When the point defect P$_{\mathrm{N}}$ in β-silicon nitride (P6$_{3}$/m) (+1 charge state, spin-1/2, at the N site with 3 Si neighbors at an average distance of 1.73 Å, near-C_3h symmetry) is calculated with PBEsol on HSE06 geometries (remark: this charge is never the stable one), the N↑ − N↓ summed over all N atoms is 0.37 electrons, the N↑ − N↓ summed over all P atoms is 0.57 electrons and the N↑ − N↓ summed over all Si atoms is 0.06 electrons.